| Formula | Space group | Case | Functional | Calculated band-gap energy [eV] |
|---|---|---|---|---|
| GaVZn | P6$_{3}$/mmc, hexagonal | at 1.5 GPa | PBEsol+SOC | 0.00 |